DFT results

crystal & system & functional & remark & result \\
\hline
amorphous oxide of In and Zn in the atomic ratio 1:3 & O atom (bonded to 1 In and 3 Zn; 2.59 Å from the defect) at an O vacancy holding one H (charge -1; as H on metal; the missing O was bonded to 3 In and 1 Zn; nearest metals In at 1.7 Å, Zn at 2.0 Å, Zn at 2.2 Å, Zn at 2.7 Å and Zn at 3.0 Å) & HSE06 on r2SCAN geometries & such values missed their lab check; a learned potential made the glass; it may ionize in a larger cell; metals trap two of the electrons, and in HSE06 such forms are almost never as stable as charge +1 & quadrupole coupling C_Q of ¹⁷O 3.65 MHz \\
amorphous oxide of In and Zn in the atomic ratio 1:1 & O atom (bonded to 2 In and 2 Zn at 1.92 to 2.49 Å), pristine, quenched model 3 & LAK on r2SCAN geometries & such values missed their lab check; a learned potential made the glass & quadrupole coupling C_Q of ¹⁷O 1.33 MHz \\
amorphous InGaZnO$_{4}$ cooled from the melt at 270 K/ps & O atom (bonded to 1 In and 2 Ga; 3.86 Å from the defect) at an O vacancy (charge +2; the missing O was bonded to 1 In and 2 Ga; nearest metals Ga at 2.1 Å, In at 2.2 Å, Ga at 2.4 Å, Zn at 3.0 Å and Ga at 3.0 Å) & r2SCAN & such values missed their lab check; a learned potential made the glass; includes a lasting rearrangement of the glass & quadrupole coupling C_Q of ¹⁷O 4.80 MHz; field-gradient asymmetry η 0.29 \\
amorphous In2O3 & O atom (bonded to 3 In at 2.06 to 2.13 Å), defect-free, quenched sample 1 & HSE06 on r2SCAN geometries & such values missed their lab check; a learned potential made the glass & quadrupole coupling C_Q of ¹⁷O 4.72 MHz \\
a-In–Ga–Zn–O with cation ratio In:Ga:Zn = 3:1:2 & O atom (bonded to 4 In; 3.84 Å from the defect) at interstitial H (charge -1; as H on metal; nearest metals Zn at 1.6 Å, Zn at 1.7 Å, Ga at 3.1 Å, In at 3.3 Å and In at 3.3 Å) & r2SCAN & such values missed their lab check; a learned potential made the glass; usually not the lowest form at this charge; the sign means little, as η is near 1 & quadrupole coupling C_Q of ¹⁷O 2.03 MHz; field-gradient asymmetry η 0.93 \\
amorphous oxide of In and Ga in the atomic ratio 1:5 & O atom (bonded to 1 In and 2 Ga; 3.28 Å from the defect) at an O vacancy (charge 0; the missing O was bonded to 3 Ga; nearest metals Ga at 1.4 Å, Ga at 1.5 Å, Ga at 2.3 Å, Ga at 2.7 Å and Ga at 3.4 Å) & r2SCAN & such values missed their lab check; a learned potential made the glass; includes a lasting rearrangement of the glass & quadrupole coupling C_Q of ¹⁷O 5.26 MHz; field-gradient asymmetry η 0.22 \\
amorphous In-Ga-Zn oxide (In:Ga:Zn = 2:1:1) & O atom (bonded to 4 In; 3.29 Å from the defect) at an O vacancy holding one H (charge -1; as H on metal; the missing O was bonded to 3 In and 1 Ga; nearest metals In at 1.8 Å, In at 2.4 Å, Ga at 2.6 Å, In at 3.5 Å and In at 3.6 Å) & r2SCAN & such values missed their lab check; a learned potential made the glass; it may ionize in a larger cell; metals trap two of the electrons, and in HSE06 such forms are almost never as stable as charge +1; includes a lasting rearrangement of the glass & quadrupole coupling C_Q of ¹⁷O 1.57 MHz; field-gradient asymmetry η 0.38 \\
a-In–Ga–Zn–O with cation ratio In:Ga:Zn = 2:2:1 & O atom (bonded to 1 In and 2 Ga; 3.74 Å from the defect) at interstitial H (charge -1; as H on metal; nearest metals Ga at 1.8 Å, In at 2.0 Å, In at 2.7 Å, In at 3.0 Å and Ga at 3.0 Å) & HSE06 on r2SCAN geometries & such values missed their lab check; a learned potential made the glass; usually not the lowest form at this charge & quadrupole coupling C_Q of ¹⁷O 5.92 MHz \\
amorphous In-Ga-Zn oxide (In:Ga:Zn = 4:1:1) & O atom (bonded to 3 In; 2.31 Å from the defect) at an O vacancy holding one H (charge +1; as H on metal; the missing O was bonded to 4 In; nearest metals In at 2.0 Å, In at 2.1 Å, In at 2.2 Å, In at 2.8 Å and In at 3.7 Å) & LAK on r2SCAN geometries & such values missed their lab check; a learned potential made the glass & quadrupole coupling C_Q of ¹⁷O 3.97 MHz \\
amorphous oxide of In and Ga in the atomic ratio 2:1 & O atom (bonded to 2 In and 1 Ga; 2.74 Å from the defect) at an O vacancy (charge +2; the missing O was bonded to 1 In and 2 Ga; nearest metals Ga at 2.3 Å, Ga at 2.4 Å, In at 2.4 Å, Ga at 3.1 Å and Ga at 3.1 Å) & LAK on r2SCAN geometries & such values missed their lab check; a learned potential made the glass; the structure isn't a minimum in HSE06; includes a lasting rearrangement of the glass & quadrupole coupling C_Q of ¹⁷O 5.38 MHz \\
amorphous oxide of In and Ga in the atomic ratio 3:1 & O atom (bonded to 3 In; 2.55 Å from the defect) at an O vacancy holding one H (charge -1; as H on metal; the missing O was bonded to 4 In; nearest metals Ga at 1.6 Å, In at 2.2 Å, In at 2.3 Å, In at 2.6 Å and In at 3.7 Å) & HSE06 on r2SCAN geometries & such values missed their lab check; a learned potential made the glass; it may ionize in a larger cell; metals trap two of the electrons, and in HSE06 such forms are almost never as stable as charge +1 & quadrupole coupling C_Q of ¹⁷O 5.11 MHz \\
amorphous oxide of Ga and Zn in the atomic ratio 1:2 & O atom (bonded to 1 Ga and 2 Zn; 2.82 Å from the defect) at interstitial H (charge +1; as a hydroxyl; nearest metals Zn at 2.5 Å, Zn at 2.7 Å, Zn at 2.8 Å, Ga at 2.8 Å and Ga at 3.1 Å) & r2SCAN & such values missed their lab check; a learned potential made the glass; includes a lasting rearrangement of the glass & quadrupole coupling C_Q of ¹⁷O 5.10 MHz; field-gradient asymmetry η 0.84 \\